First-principles data

| crystal | symmetry | system | theory | result | experiment |
|---|---|---|---|---|---|
| WVBiO7 | P-1 | - | r2SCAN+rVV10 | crystal density 7.29 g/cc; energy above the convex hull of competing phases 39 meV/atom; crystal binding energy relative to isolated atoms 5.78 eV per atom | - |
| BeZnF4 | I4_1/a | - | r2SCAN | crystal density 4.41 g/cc; crystal binding energy relative to isolated atoms 4.44 eV per atom | - |
| AgPt2Si | Pnma | spin polarization neglected | r2SCAN | crystal density 13.90 g/cc; crystal binding energy relative to isolated atoms 5.13 eV per atom; density of states at the Fermi level 0.316 per eV per atom | - |
| TaZr2GaO8 | I-4 | - | r2SCAN | crystal density 7.17 g/cc; energy above the convex hull of competing phases 21 meV/atom; crystal binding energy relative to isolated atoms 6.94 eV per atom | - |
| Sc5Zr11HgB30Bi | P3m1 | - | r2SCAN | crystal density 6.12 g/cc; energy above the convex hull of competing phases 38 meV/atom; crystal binding energy relative to isolated atoms 6.61 eV per atom; density of states at the Fermi level 0.18 per eV per atom | - |
| Th7CeO16 | R-3m | - | r2SCAN | crystal density 9.64 g/cc; energy above the convex hull of competing phases 3 meV/atom; crystal binding energy relative to isolated atoms 7.92 eV per atom | - |
| K2B4C5N3 | Amm2 | - | r2SCAN+rVV10 | crystal density 1.70 g/cc; energy above the convex hull of competing phases 40 meV/atom; crystal binding energy relative to isolated atoms 6.35 eV per atom; density of states at the Fermi level 0.10 per eV per atom | - |
| Al2Os3Ti | P-3m1 | - | r2SCAN | crystal density 13.44 g/cc; energy above the convex hull of competing phases 2 meV/atom; crystal binding energy relative to isolated atoms 6.60 eV per atom; density of states at the Fermi level 0.54 per eV per atom | - |
| Lu2CaTe4 | R-3m | - | r2SCAN+rVV10 | crystal density 6.57 g/cc; energy above the convex hull of competing phases 55 meV/atom; crystal binding energy relative to isolated atoms 4.66 eV per atom | Lu2CaTe4 (rhombohedral): density = 6.42 g/cm³ |
| In12Tl2Mg5Si5As4P20 | I-42m | - | r2SCAN | crystal density 4.22 g/cc; energy above the convex hull of competing phases 23 meV/atom; crystal binding energy relative to isolated atoms 3.39 eV per atom | - |
| Cu3PTe4 | I-42m | - | r2SCAN+rVV10 | crystal density 6.03 g/cc; energy above the convex hull of competing phases 59 meV/atom; crystal binding energy relative to isolated atoms 3.26 eV per atom; density of states at the Fermi level 0.12 per eV per atom | - |
| AlLaF6 | R-3 | - | r2SCAN | crystal density 5.11 g/cc; energy above the convex hull of competing phases 40 meV/atom; crystal binding energy relative to isolated atoms 5.75 eV per atom | - |
| GeO2 | I4/m | - | PBEsol | crystal density 5.04 g/cc; energy above the convex hull of competing phases 45 meV/atom | GeO2 (phase not stated): density = 4.25 g/cm³ |
| ordered AlAs0.5P0.5 | I-42d | - | r2SCAN+rVV10 | crystal density 3.08 g/cc; energy above the convex hull of competing phases 3 meV/atom; crystal binding energy relative to isolated atoms 4.19 eV per atom | - |
| ZnY | Cmcm | - | r2SCAN | crystal density 5.46 g/cc; energy above the convex hull of competing phases 31 meV/atom; crystal binding energy relative to isolated atoms 3.15 eV per atom; density of states at the Fermi level 0.87 per eV per atom | - |
| Pt10Au3Zn9 | C2/m | - | r2SCAN | crystal density 16.03 g/cc; energy above the convex hull of competing phases 39 meV/atom; crystal binding energy relative to isolated atoms 4.13 eV per atom; density of states at the Fermi level 0.26 per eV per atom | - |
| Ti3Pd2AuBN2 | P3m1 | - | r2SCAN | crystal density 9.16 g/cc; energy above the convex hull of competing phases 98 meV/atom; crystal binding energy relative to isolated atoms 5.71 eV per atom; density of states at the Fermi level 0.41 per eV per atom | - |
| ordered Sn0.5Ge1.5O3 | R3 | - | r2SCAN | crystal density 4.93 g/cc; energy above the convex hull of competing phases 38 meV/atom; crystal binding energy relative to isolated atoms 4.81 eV per atom | - |
| Ga2Zn2S5 | P1 | - | r2SCAN | crystal density 3.82 g/cc; crystal binding energy relative to isolated atoms 3.48 eV per atom | - |
| SnSrSe2 | P4/mmm | - | r2SCAN+rVV10 | crystal density 5.26 g/cc; crystal binding energy relative to isolated atoms 4.09 eV per atom | - |
| HfTaN3 | Ibca | - | r2SCAN | crystal density 11.01 g/cc; energy above the convex hull of competing phases -32 meV/atom; crystal binding energy relative to isolated atoms 7.32 eV per atom | - |
| W2SiO6 | P2_1/c | - | r2SCAN+U | crystal density 7.95 g/cc; energy above the convex hull of competing phases 111 meV/atom | - |
| CdS | P6_3/mmc | - | r2SCAN | crystal density 4.96 g/cc; crystal binding energy relative to isolated atoms 2.74 eV per atom | CdS (hexagonal, P63mc): density = 4.82 g/cm³ (298 K); CdS (phase not stated): cohesive energy = 132 kcal/mol (four-coordinate structure) |
| TiRu2OsAl2 | P-3m1 | - | SCAN | crystal density 10.10 g/cc; density of states at the Fermi level 0.68 per eV per atom | - |